Simulation summary

1. zinc-blende CdS: r²SCAN electronic dielectric constant 5.50, ionic dielectric constant 3.59, refractive index (RI) 2.34, optical birefringence 0.000, below-bandgap Fresnel reflectance 0.162, electronic dipole polarizability 7.27 Å³ per formula unit [expt.: electronic permittivity 5.27 (zincblende), refractive index 2.5 (hawleyite, at 589 nm); CdS (P63mc): size of the birefringence 0.014 (single crystal, at 550 nm)]
2. InOCl (space group Pmmn): r2SCAN+rVV10 r.m.s. amplitude of vibration of chlorine parallel to the a axis at 298 K 0.098 Å, rms displacement of Cl along the b axis at 298 K 0.192 Å, r.m.s. amplitude of thermal vibration of Cl along the c-axis at T = 298 K 0.108 Å
3. Sn2O3 (space group C2/m), holes: r2SCAN with spin–orbit coupling Seebeck coefficient at 600 K and a carrier concentration of 1e+18 cm⁻³ 709 μV K⁻¹, Seebeck coefficient at 600 K and a carrier concentration of 1e+19 cm⁻³ 511 μV K⁻¹, Seebeck coefficient at 600 K and a carrier concentration of 1e+20 cm⁻³ 313 μV K⁻¹, Seebeck coefficient at 600 K and a carrier concentration of 1e+21 cm⁻³ 123 μV K⁻¹
4. MnAlSi (space group Pnma), at 600 K: r²SCAN lattice thermal conductivity (κl) along [100] 11 W/m-K, b-axis lattice thermal conductivity 11 W/m-K, lattice thermal conductivity κl in the c direction 11 W/m-K